Computed values

We ran LAK on AlGaNAs (Cm) and found that its DOS within ~0.2 eV of EF is 0.091 states/eV per atom.